Calculated properties

gaseous SiF2(NiPr2), name: (diisopropylamido)difluorosilicon | G0W0@ωB97X-D3(BJ)//ωB97X-D3(BJ) (remark: not checked against measurements) | binding energy of occupied level 19 counted down from the HOMO, degenerate levels counted once 16.3 eV | binding energy of occupied level 20 counted down from the HOMO, degenerate levels counted once 16.3 eV | binding energy of occupied level 21 counted down from the HOMO, degenerate levels counted once 17.0 eV | binding energy of occupied level 22 counted down from the HOMO, degenerate levels counted once 17.1 eV | binding energy of occupied level 23 counted down from the HOMO, degenerate levels counted once 18.3 eV | binding energy of occupied level 24 counted down from the HOMO, degenerate levels counted once 19.4 eV
parallel-stacked bilayer MoGe2N4 (AbBcBbA BcCaCcB), stacking listed bottom to top, anions in uppercase | LDA (remark: not checked against measurements) | valence band edge referenced to the upper vacuum level -5.528 eV | conduction band edge E_c relative to the vacuum level on the upper side -4.705 eV